First-principles data

When a selenium–tungsten divacancy in 2H-tungsten diselenide (P63/mmc, hexagonal) (2H polytype, at the measured lattice, charge 0, atom: W with 5 Se at 2.41 to 2.59 Å and 1 W at 2.90 Å, 2.4 Å from the defect) is calculated with r2SCAN ΔSCF (remark: such values missed their lab check, which had only other elements), the core-level W 4f binding-energy shift (relative to the perfect crystal) is 0.03 eV, the initial-state part of the W 4f shift (relative to the perfect crystal) is 0.09 eV and the final-state (screening) part of the W 4f shift (relative to the perfect crystal) is -0.06 eV.